RPBE predicts that F transport along the coincidence interface of W(110) with TiN(111), N-terminated (14:13 coincidence cell, rotation angle 0.8°, TiN strained by 0.8% and -2.2%) (remark: the same calculation in r2SCAN missed its lab check; an idealized interface) has an energy barrier for migration along [-111] of the pair formed by F on a W site and a W vacancy of 2.50 eV and an energy barrier for migration along [1-12] of the pair formed by F on a W site and a W vacancy of 2.50 eV.